When the etch step (*O)3Si(OH) + HF(g) + HF(g) → (*O)2SiF(OH) + *OH + HF(g) (HF breaking the Si-O back bond, with a second HF as the proton's relay) on non-crystalline SiO2 with free OH at an areal density of 1.4 nm⁻² (at the Si that starts bonded to O at 1.62, O at 1.63, O at 1.65 and O at 1.66 Å, whose 1.66 Å bond breaks, 1.45 nm² cell) is calculated with transition-state theory on RPBE//r2SCAN+rVV10 (remark: r2SCAN+rVV10 missed its lab check on barriers; a higher saddle may lie on the way; a lower adsorbed state, with the proton already passed, may exist; one patch of a glass that a learned potential made; one site of one small amorphous model; the surface is metastable, as it has a lower form), the log₁₀ of the surface reaction rate constant k (s⁻¹) from the adsorbed state at 25 °C is 0.1, the log₁₀ of the surface reaction rate constant k (s⁻¹) from the adsorbed state at 250 °C is 5.5 and the log₁₀ of the surface reaction rate constant k (s⁻¹) from the adsorbed state at 600 °C is 8.4.
When the reaction H* + H* → H2(g) (recombinative desorption) at facing atoms of two dimer rows (Si-H and Si-H) on H-covered Si(001)-2×1 (2.36 nm² cell) is calculated with transition-state theory on HSE06-D3(BJ)//r2SCAN+rVV10 (remark: r2SCAN+rVV10 missed its lab check on barriers), the common logarithm of the reaction rate constant over the barrier (s⁻¹) at T = 400 °C is -5.3, the common logarithm of the reaction rate constant over the barrier (s⁻¹) at T = 600 °C is -0.9, the common logarithm of the reaction rate constant over the barrier (s⁻¹) at T = 800 °C is 1.8 and the common logarithm of the reaction rate constant over the barrier (s⁻¹) at T = 1000 °C is 3.7.
When the reaction F* + H* → HF(g) (recombinative desorption) at the two atoms of one dimer (Ge-F and Ge-H) on otherwise bare Si(001)-(2×1) (2.36 nm² cell) is calculated with transition-state theory on rev-vdW-DF2//r2SCAN+rVV10 (remark: r2SCAN+rVV10 missed its lab check on barriers), the common logarithm of the reaction rate constant over the barrier (s⁻¹) at T = 400 °C is 2.3, the common logarithm of the reaction rate constant over the barrier (s⁻¹) at T = 600 °C is 4.8, the common logarithm of the reaction rate constant over the barrier (s⁻¹) at T = 800 °C is 6.4 and the common logarithm of the reaction rate constant over the barrier (s⁻¹) at T = 1000 °C is 7.5.
When the reaction N-H* + WCl5 → N-WCl4* + HCl (first ligand exchange) on β-phase Si3N4(0001) with surface group densities of 6.0 nm⁻² (NH2) and 6.0 nm⁻² (NH) (1.50 nm² cell) is calculated with transition-state theory on r2SCAN+rVV10 (remark: this method missed its lab check on barriers; a lower path may exist), the log₁₀ of the first-order rate constant for crossing the barrier from an intermediate, in s⁻¹, at 100 °C is 5.6, the log₁₀ of the first-order rate constant for crossing the barrier from an intermediate, in s⁻¹, at 200 °C is 7.0, the log₁₀ of the first-order rate constant for crossing the barrier from an intermediate, in s⁻¹, at 300 °C is 8.0 and the log₁₀ of the first-order rate constant for crossing the barrier from an intermediate, in s⁻¹, at 400 °C is 8.6.